Task: estimate the MACE-MPA-0 (machine-learned potential) result for Cu2MgO5Zn2 (R3m, No. 160).
Answer: C44 23.73 GPa

Task: estimate the HSE06@PBE result for Al2BaO6Sn (R32, No. 155) (under 5 GPa).
Answer: calculated E_gap 1.70 eV